Computed values

| Crystal | Symmetry | Case | Theory | Remark | net unpaired spin inside the atomic Voronoi polyhedron [electrons] |
|---|---|---|---|---|---|
| monoclinic ZrO2 | P21/c | Cl on O's site next to Si on Zr's site, charge 0, spin 1/2, on the O site with 3 Zr at a mean 2.09 Å, about C1 symmetry, nucleus: Zr with 7 O at 2.05 to 2.31 Å, 3.3 Å from the atom with the most spin | PBEsol on HSE06 geometries | this charge is never the stable one | 0.049 |
| monoclinic HfO2 | P21/c | Si on Hf's site next to Zr on Hf's site, charge +1, spin 1/2, about C1 symmetry, nucleus: Hf with 7 O at 2.02 to 2.39 Å, 2.07 Å from the atom with the most spin | DD-PBE0 on HSE06 geometries | - | -0.014 |